Simulation summary

Formula	Symmetry	Theory	Result
HfGeTe3	Pnma	r2SCAN	r2SCAN gap without the coupling 0.31 eV
Ca2 Ga7 Zn1	P4̄m2	r2SCAN	plasma frequency 4.91 eV; rms Fermi velocity 9.20 ×10⁵ m/s; resistivity times mean free path 20.0 ×10⁻¹⁶ Ω m²; lowest plasma frequency 2.56 eV; highest plasma frequency 5.73 eV; resistivity times mean free path along best axis 15.1 ×10⁻¹⁶ Ω m²
Co1 S4 Y6	Cmcm	r2SCAN	site moments (Co) 1.61 μB
B3 Cr3 Ir1	Cmcm	r2SCAN	calculated band gap with spin-orbit coupling 0.00 eV
N3 S3 Ti4 Zr2	C2/c	r2SCAN	mean Bader charge (Zr) 1.80 e; mean Bader charge (Ti) 1.57 e; mean Bader charge (N) -1.94 e; mean Bader charge (S) -1.36 e
Ag4 Al2 Mg1	I4/mmm	r2SCAN	electrons per atom (filled shells, Ag 4d) 9.8; band centre from the Fermi level (filled shells, Ag 4d) -5.66 eV; electrons per atom (filled shells, Al 3p) 2.9; band centre from the Fermi level (filled shells, Al 3p) -3.55 eV
B1 Ca1 Pd3	P2₁/m	r2SCAN	volume 15.6 Å³ per atom
Fe1 La3 Zn1	C2/m	r2SCAN	log moment slope with log volume 1.15; hydrostatic bulk modulus 30.9 GPa